{"formula": "LiY2AlB8", "sg": "Amm2", "case": "(102) face", "xc": "r2SCAN", "specific surface energy [J/m^2]": 2.03}
{"formula": "LiNbGa2", "sg": "P4/mmm", "case": "(100) surface", "xc": "PBEsol", "specific surface energy [J/m^2]": 1.49}
{"formula": "Sc2TaB6", "sg": "P6/mmm", "case": "(0001) face", "xc": "r2SCAN", "specific surface energy [J/m^2]": 3.33}
{"formula": "HfNb4Mo", "sg": "P4/mmm", "case": "(103) face", "xc": "PBEsol", "specific surface energy [J/m^2]": 2.34}
{"formula": "MnRuSn", "sg": "Pnma", "case": "(001) face", "xc": "r2SCAN", "specific surface energy [J/m^2]": 1.20}
{"formula": "HfSnS3", "sg": "Pnma", "case": "(103) surface", "xc": "r²SCAN+rVV10", "specific surface energy [J/m^2]": 0.28}
{"formula": "ullmannite-type IrSbS", "case": "(211) face", "xc": "r²SCAN+D4", "remark": "may be polar", "specific surface energy [J/m^2]": 1.80}
{"formula": "Nd3Bi2O2", "sg": "I4/mmm", "case": "(103) face", "xc": "r²SCAN+rVV10", "remark": "perhaps lowered by a distortion", "specific surface energy [J/m^2]": 0.88}
{"formula": "In3Al2BiSb4", "sg": "R3m", "case": "(11-20) face", "xc": "r²SCAN+rVV10", "specific surface energy [J/m^2]": 0.55}
{"formula": "Li8NiPd3Si4", "sg": "P-43m", "case": "(111) face, spin-unpolarized", "xc": "r2SCAN", "specific surface energy [J/m^2]": 0.78}
{"formula": "Bi2As2O5S", "sg": "P-1", "case": "(001) face", "xc": "r²SCAN+D4", "specific surface energy [J/m^2]": 0.44}
{"formula": "Zr2V3Al", "sg": "P63/mmc", "case": "(11-22) surface", "xc": "r2SCAN", "specific surface energy [J/m^2]": 1.93}
{"formula": "Sn4As3Se", "sg": "I4/mmm", "case": "(100) face", "xc": "r2SCAN", "specific surface energy [J/m^2]": 0.33}
{"formula": "LiPtSbS3", "sg": "P212121", "case": "(011) surface", "xc": "r²SCAN+rVV10", "specific surface energy [J/m^2]": 0.45}
{"formula": "InSe (indium monoselenide)", "sg": "Cc", "case": "(010) face", "xc": "r2SCAN", "specific surface energy [J/m^2]": 0.33}
{"formula": "MgNi", "sg": "P4/mmm", "case": "(101) face, spin-unpolarized", "xc": "r2SCAN", "specific surface energy [J/m^2]": 1.31}